Calculated properties

| crystal | symmetry | system | functional | density of states N(E) averaged over approximately E$_{F}$ ± 0.4 eV [states/eV per atom] |
|---|---|---|---|---|
| Ta2Nb2VN5 | P-6m2 | neutral V-on-Ta antisite, 40-atom cell | r²SCAN | 0.120 |